monoclinic zirconium oxide, defect pair of C incorporated on the O sublattice and C incorporated on the O sublattice by PBE0 (remark: a level of C_O–C_O may be missing) -> (4+/2+) charge transition level above the VBM 2.76 eV, (2+/+) charge transition level above the VBM 3.93 eV, (+/0) charge transition level above the VBM 3.97 eV, (0/2-) charge transition level above the VBM 4.48 eV, (2-/4-) charge transition level above the VBM 4.97 eV
Ir$_{3}$B$_{2}$ (iridium boride) (Imma, no. 74), (013) slab, terminated by a half-occupied layer of Ir, with B beneath by r²SCAN -> specific surface energy 2.38 J/m²
Tl$_{3}$NbSe$_{4}$ (thallium niobium selenide) (I-43m, no. 217), (100) slab, terminated by 2 Se, with Tl$_{3}$Nb beneath, from the bulk band edges by HSE06 -> E$_{vac}$ − E$_{VBM}$ 6.46 eV
CaCr(PO4)2 (C2/m) by r²SCAN -> volume 11.7 Å³ per atom
CuPdSbS$_{3}$ (P2$_{1}$2$_{1}$2$_{1}$, no. 19), Mg incorporated on the Cu sublattice by DD-RSH-CAM (remark: further charges may be stable) -> (+/0) charge transition level above the VBM 1.41 eV, (+/0) charge transition level below the CBM 0.02 eV
Ag$_{0.367}$Cu$_{0.633}$GaO$_{2}$ (R-3m, no. 166), random solid solution by r²SCAN -> mean nearest-neighbor Ag–O bond distance 2.05 Å, mean nearest-neighbor Cu–O bond distance 1.88 Å
tricopper silicide(001) surface (I4/mmm, no. 139), terminated by 2 Cu, with CuSi beneath by r²SCAN -> electron work function 4.61 eV
intermetallic Ca$_{3}$Rh$_{4}$Al$_{12}$(10-11) surface (P6$_{3}$/mmc, no. 194), Al-terminated, with 2 Ca beneath and, on the other side, Al-terminated, with 4 Al beneath by r²SCAN -> mean surface excess energy per unit area 1.51 J/m², mean tensile surface stress averaged over in-plane directions 1.6 N/m
PbSn3Te4 (Cmmm), (201) surface, ending in PbSn3Te4 over PbSn3Te4 by r2SCAN+rVV10 -> isotropic surface stress f (tensile positive) -0.1 N/m
RbI3 (Pnma), self-trapped hole by r2SCAN+rVV10 -> polaron self-trapping energy 0.21 eV, energy level above the valence band maximum 0.60 eV, lattice distortion energy 0.39 eV
Hf$_{2}$TlC MAX phase(10-11) surface, Hf-terminated, with C beneath by r²SCAN -> electron work function 3.50 eV
A15 Ti$_{3}$Au(110) surface, Ti-terminated, with Ti and Ti beneath by r²SCAN -> electron work function 3.38 eV
GaAl2P3 (Cc), P on Al's site, site 4a at 0.5 0.08 0.5 by HSE06 -> (2+/+) charge transition level above the VBM 1.35 eV, (2+/+) charge transition level below the CBM 0.94 eV, (+/0) charge transition level above the VBM 1.42 eV, (+/0) charge transition level below the CBM 0.87 eV
monoclinic hafnium dioxide, Al incorporated on the Hf sublattice by HSE06 -> (+/-) charge transition level above the VBM 1.14 eV, (+/-) charge transition level below the CBM 4.57 eV
Ba3Ge2B6O16 (P-1), (011) surface, ending in O over O and B, from the bulk band edges by r²SCAN -> E$_{vac}$ − E$_{VBM}$ 6.74 eV
silver(II) hexafluoroantimonate(001) surface (P-1, no. 2), F-terminated, with F and SbF beneath by r2SCAN+rVV10 (remark: The electron affinity lies outside the usual range, so it may be wrong) -> specific surface energy 0.14 J/m²
intermetallic CaMnSn(100) surface (P4/nmm, no. 129), CaMnSn-terminated, with CaMnSn beneath, from the bulk band edges by HSE06 -> EA 3.28 eV
Gd2Cu(SO4)2(TeO3)2 (P-1), (011) surface, ending in half a plane of O over O, half a plane of S, O, half a plane of O and Gd, from the bulk band edges by HSE06 -> E$_{vac}$ − E$_{VBM}$ 10.15 eV
Ca$_{4}$FeN$_{4}$ (calcium iron nitride) (Ibca, no. 73), (011) slab, N-terminated, with a half-occupied layer of N, Ca, Fe, Ca, Ca, 2 N, 2 Ca and N beneath by r²SCAN -> Δz of surface N (positive away from the slab center) -0.38 Å
scheelite-type calcium selenate, S incorporated on the O sublattice by HSE06 -> (4+/3+) charge transition level above the VBM 1.90 eV, (4+/3+) charge transition level below the CBM 3.88 eV
lithium gallium oxide(010) surface (Pna2$_{1}$, no. 33), LiGaO$_{2}$-terminated, with LiGaO$_{2}$ beneath by r²SCAN -> occupied surface-state energy referenced to the valence band top 0.60 eV, isotropic surface stress f (tensile positive) -0.6 N/m
Y6OsI10 (P-1), (001)-oriented surface, outermost layer I, subsurface I and I by r2SCAN+rVV10 -> Δz of surface I (positive away from the slab center) -0.03 Å
elemental silicon-I, defect pair of substitutional Se and substitutional Ga by HSE06 -> complex binding energy for Ga$_{\mathrm{Si}}^{-}$ + Se$_{\mathrm{Si}}^{2+}$ -> (Ga$_{\mathrm{Si}}$-Se$_{\mathrm{Si}}$)$^{+}$ (positive means attraction) 1.43 eV, complex binding energy for Ga$_{\mathrm{Si}}^{-}$ + Se$_{\mathrm{Si}}^{+}$ -> (Ga$_{\mathrm{Si}}$-Se$_{\mathrm{Si}}$)$^{0}$ (positive means attraction) 1.01 eV
BaCu(CO$_{3}$)F$_{2}$ (Pbcm, no. 57), neutral F vacancy, F-rich by r²SCAN -> formation enthalpy 4.01 eV